Calculated properties

uncovered (111) face of copper, C atom (bonded to 2 O and C) of intact adsorbed tBuCOOH, θ = 1.14 nm⁻² by r2SCAN ΔSCF on r2SCAN+rVV10 geometries (remark: not checked against measurements) -> core-level C 1s binding-energy shift (relative to C bonded to 2 O and C in gaseous tBuCOOH, after adding the adsorbate-free surface's work function) -2.16 eV, initial-state part of the C 1s shift (relative to C bonded to 2 O and C in gaseous tBuCOOH, after adding the adsorbate-free surface's work function) 1.52 eV, final-state (screening) part of the C 1s shift (relative to C bonded to 2 O and C in gaseous tBuCOOH, after adding the adsorbate-free surface's work function) -3.68 eV
SiHN(CH3)2/RhSi(011) (MnP-type, Si-terminated, axes b < a < c) by RPBE//rev-vdW-DF2 (remark: the same calculation in rev-vdW-DF2 missed its lab check) -> formation energy (against CH4(g), NH3(g), SiH4(g) and H2(g)) 1.14 eV
a-InGaZnO4 at a low density of 5.24 g/cm³, In atom (bonded to 4 O and 1 H; to 5 O without the defect; 1.97 Å from the defect) at an O vacancy holding one H (charge +1; as H on metal; the missing O was bonded to 1 In, 1 Ga and 1 Zn; nearest metals Zn at 1.9 Å, In at 2.2 Å, Zn at 2.7 Å, Ga at 2.9 Å and In at 3.2 Å) by r²SCAN (remark: not checked against measurements; a learned potential made the glass; without the cell's charged background, about 0.2 eV higher per unit of positive charge; with the core hole its sign may differ) -> initial-state In 1s binding-energy shift (relative to its element's mean in the defect-free film) 0.81 eV, initial-state In 1s binding-energy shift (relative to the same atom without the defect) 0.23 eV
tetragonal rutile stannic oxide, Sb-In pair (Sb(Sn)–In(Sn)), charge state 0 by r²SCAN -> Bader charge of O (mean over 2 atoms 1.3 Å from the defect's centre) -1.28 e, Bader charge of O (mean over 4 atoms 2.6 Å from the defect's centre) -1.28 e, Bader charge of O (mean over 2 atoms 3.4 Å from the defect's centre) -1.28 e, Bader charge of O (mean over 2 atoms 3.5 Å from the defect's centre) -1.28 e, Bader charge of O (mean over 2 atoms 3.9 Å from the defect's centre) -1.29 e, Bader charge of Sn (mean over 2 atoms 4.8 Å from the defect's centre) 2.58 e